Computed values

GGA-PBEsol predicts that the (100) surface of Si2CGe (space group Pmn21) (9.9 Å film) has a surface formation energy of 0.68 J/m2.
Experimentally, Fe (phase not stated) has a mean surface energy of 2 J/m² (solid, at elevated temperature). EAM (force field) gives the (001) surface plane of Fe (space group Fm-3m) (t_film = 3.4 Å) a surface formation energy of 1.57 J/m2.
r²SCAN predicts that the (11-20) surface of Al2PAs (space group R3m) (3.9 Å film) (remark: doubtful: it includes the strain energy of another functional's geometry) has a surface formation energy of 0.75 J/m2.
PET-OMAD-S (machine-learned potential) gives the (100) surface plane of TiPdSi2 (space group Pmn21) (t_film = 9.8 Å) a surface formation energy of 1.38 J/m2.
GGA-PBE predicts that the (110) surface plane of MnFe2Ni (space group P4/mmm) (t_film = 3.4 Å) (remark: doubtful: it includes the strain energy of another functional's geometry) has a surface formation energy of 2.49 J/m2.
In the lab, Au (Fm-3m) shows a mean surface energy of 1.35 J/m² (solid-vapor interface). DFT-LDA gives the (111) surface plane of face-centered cubic Au (t_film = 7.2 Å) (remark: doubtful: it includes the strain energy of another functional's geometry) a surface formation energy of 1.24 J/m2.
GGA-PBE predicts that the (10-10) surface plane of PdAuSn2 (space group P-3m1) (t_film = 11.0 Å) has a surface formation energy of 0.69 J/m2.
GGA-PBE gives the (11-20) surface of TaNbN2 (space group P-6m2) (7.4 Å film) a surface formation energy of 2.95 J/m2.